DFT results

TiPd2 intermetallic (space group I4/mmm), Cd substituting for Ti, sublattice concentration 1/9 by r²SCAN+D3(BJ)-ATM -> DOS within ~0.4 eV of EF 0.585 states/eV per atom